Computed values

## Pt3CoGeSi3 (Pm)
r2SCAN+rVV10 results
remark: doubtful: it includes the strain energy of another functional's geometry
E<sub>form</sub>: -0.57 eV per atom

## AgCuCl<sub>2</sub> (R-3m)
PET-MAD-S 1.6 (machine-learned potential) results
E<sub>form</sub>: -0.53 eV per atom

## ordered Hf<sub>0.5</sub>Zr<sub>0.5</sub>NbO<sub>4</sub> (P-4m2)
GGA-PBE results
E<sub>form</sub>: -2.89 eV per atom

## ScPbPCl2 (P-6m2)
rVV10 results
E<sub>form</sub>: -0.85 eV per atom

## Ge<sub>3</sub>N<sub>4</sub> (I-43d)
PBE+D3 results
remark: doubtful: it includes the strain energy of another functional's geometry
E<sub>form</sub>: -0.07 eV per atom
measured: Ge3N4 (phase not stated): formation enthalpy = -61.9 kJ/mol, or -0.0917 eV/atom (298 K)

## ordered Sn<sub>0.2</sub>Si<sub>0.8</sub>C (R3m)
r2SCAN+D3(BJ) results
E<sub>form</sub>: -0.04 eV per atom

## IrNiSi (F-43m)
r²SCAN results
E<sub>form</sub>: 0.01 eV per atom

## InGaAl2O6 (Cm)
GGA-PBE results
E<sub>form</sub>: -2.26 eV per atom

## LaNbO4 (P-4m2)
LDA results
E<sub>form</sub>: -3.25 eV per atom

## Li2VCoS4 (C2/m)
GGA-PBEsol results
E<sub>form</sub>: -0.96 eV per atom

## TaNb<sub>2</sub>P<sub>3</sub> (Cm)
GGA-PBEsol results
E<sub>form</sub>: -1.08 eV per atom

## CsLaAl<sub>2</sub>Ge<sub>2</sub> (Pmm2)
GGA-PBE results
E<sub>form</sub>: -0.19 eV per atom

## ZrSiO4 (P21/c)
MACE-MPA-0 (machine-learned potential) results
E<sub>form</sub>: -3.01 eV per atom
measured: ZrSiO4 (zircon, I41/amd): formation enthalpy = -486 kcal/mol (298 K)

## K<sub>2</sub>PbWF<sub>12</sub> (Cmmm)
PET-MAD-S 1.6 (machine-learned potential) results
E<sub>form</sub>: -2.71 eV per atom

## Na<sub>2</sub>SnPbI<sub>6</sub> (P4/mmm)
PET-MAD-S 1.6 (machine-learned potential) results
E<sub>form</sub>: -0.89 eV per atom

## KLaHfTiO6 (F-43m)
r²SCAN results
E<sub>form</sub>: -3.45 eV per atom

## Ba2Li2CS (P-6m2)
GGA-PBEsol results
E<sub>form</sub>: -0.41 eV per atom

## ordered Ba<sub>0.5</sub>Ca<sub>0.5</sub>FCl (P4mm)
LDA results
E<sub>form</sub>: -3.47 eV per atom

## ordered HfW<sub>0.5</sub>Mo<sub>0.5</sub>N<sub>2</sub> (P4mm)
GGA-PBE results
E<sub>form</sub>: -0.88 eV per atom

## SrTiO<sub>3</sub> (P4mm)
GGA-PBE results
E<sub>form</sub>: -3.14 eV per atom
measured: SrTiO3 (Pm-3m): formation enthalpy = -1672.4 kJ/mol (298 K)

## 2H-SiC (P63mc)
revTPSS results
E<sub>form</sub>: -0.36 eV per atom
measured: SiC (β, cubic, F-43m): formation enthalpy = -65 kJ/mol (298 K)

## VPtS4 (P2/m)
LDA results
remark: doubtful: it includes the strain energy of another functional's geometry
E<sub>form</sub>: -0.66 eV per atom

## ScIn<sub>2</sub>AlO<sub>6</sub> (P-6m2)
r²SCAN results
E<sub>form</sub>: -2.64 eV per atom

## cubic K2SiF6 (Fm-3m)
SevenNet-0 (machine-learned potential) results
E<sub>form</sub>: -3.13 eV per atom
measured: formation enthalpy = -2956 kJ/mol (298 K)

## CoNi2Cl6, sheet
PET-OMat-S (machine-learned potential) results
E<sub>form</sub>: -0.79 eV per atom

## NbSi4C5 (R3m)
PET-OMat-S (machine-learned potential) results
E<sub>form</sub>: -0.09 eV per atom

## half-Heusler MgCuSb (F-43m)
GGA-PBE results
E<sub>form</sub>: -0.28 eV per atom

## ZrSSe, isolated sheet
LDA results
remark: doubtful: it includes the strain energy of another functional's geometry
E<sub>form</sub>: -1.46 eV per atom

## TiSiO<sub>4</sub> (P2<sub>1</sub>/c)
MACE-MPA-0 (machine-learned potential) results
E<sub>form</sub>: -2.93 eV per atom

## AuBeSb (P6<sub>3</sub>mc)
LAK results
E<sub>form</sub>: 0.07 eV per atom

## Bi<sub>2</sub>P<sub>2</sub>S<sub>3</sub> (R-3m)
r²SCAN results
remark: doubtful: it includes the strain energy of another functional's geometry
E<sub>form</sub>: 0.18 eV per atom

## MnCoAlSi (F-43m)
vdW-DF-C09 results
E<sub>form</sub>: -0.46 eV per atom